With r²SCAN+rVV10, we obtain for an isolated Sn adatom on Mo(211) (remark: this method missed its lab check on metal adatoms; the slab's magnetism may be an artefact) an energy of adsorption from the free atom (negative for stable adsorption) of -5.304 eV.